{"formula": "Mn₅O₁₅Sr₆", "sg": "#155", "xc": "r2SCAN+U and HSE06", "frequency of the strongest IR mode [cm^-1]": 332, "IIR of the strongest band [km/mol]": 3005, "sum of infrared (IR) band intensities [km/mol]": 19134, "highest polar longitudinal optical phonon frequency [cm^-1]": 726}
{"formula": "L12 Rh₃Ta", "xc": "PBEsol + SOC", "ħω_ph at 50% of cumulative ρ(77 K) [meV]": 20}
{"formula": "rock salt hafnium(IV) carbide", "sg": "#225", "case": "at a temperature of 300 K", "xc": "r2SCAN", "median phonon MFP for thermal transport [nm]": 110, "median group velocity of heat-carrying phonons [km s⁻¹]": 2.3, "κ-weighted median phonon relaxation time [ps]": 40}
{"formula": "Mg₃O₈Ta₂", "sg": "#64", "case": "at a temperature of 600 K", "xc": "r2SCAN", "median phonon MFP for thermal transport [nm]": 34, "median group velocity of heat-carrying phonons [km s⁻¹]": 3.1, "κ-weighted median phonon relaxation time [ps]": 9.5}
{"formula": "patronite vanadium tetrasulphide", "case": "at a temperature of 600 K", "xc": "r2SCAN+rVV10", "median vg of heat-carrying phonons along the direction of lowest κ [km s⁻¹]": 1.3, "median τ of heat-carrying phonons along the direction of lowest κ [ps]": 7.5}
{"formula": "SrMgO2", "sg": "Pnma", "case": "holes", "xc": "HSE06 + SOC", "Seebeck coefficient at 300 K and a carrier concentration of 1e+18 cm⁻³ [μV/K]": 724, "Seebeck coefficient at 300 K and a carrier concentration of 1e+19 cm⁻³ [μV/K]": 526, "Seebeck coefficient at 300 K and a carrier concentration of 1e+20 cm⁻³ [μV/K]": 329, "Seebeck coefficient at 300 K and a carrier concentration of 1e+21 cm⁻³ [μV/K]": 140}
{"formula": "AuBaLaSSe₂", "sg": "#63", "xc": "r2SCAN+rVV10", "remark": "without LO-TO splitting", "highest Γ-point phonon frequency [cm^-1]": 262}
{"formula": "half-Heusler PtSbTm", "xc": "r2SCAN", "vibrational Helmholtz energy A_vib at 50 K [meV per atom]": 21, "vibrational Helmholtz energy A_vib at 100 K [meV per atom]": 16, "vibrational Helmholtz energy A_vib at 200 K [meV per atom]": -10, "vibrational Helmholtz energy A_vib at 298 K [meV per atom]": -47, "vibrational Helmholtz energy A_vib at 600 K [meV per atom]": -204, "vibrational Helmholtz energy A_vib at 1000 K [meV per atom]": -472}